First-principles data

compound, symmetry, functional, mean Bader atomic volume of gallium [Å³], mean Bader atomic volume of tin [Å³], mean Bader atomic volume of bromine [Å³]
Br3GaSn, R3c, r2SCAN+rVV10, 27.2, 27.3, 37.0